Calculated properties

Task: estimate the DFT-PBE result for monoclinic GeNi2Pd2Si3 (space group Pm) (biaxial ε_∥ = -2.4%, (010) plane).
Answer: volume per atom 14 Å³/atom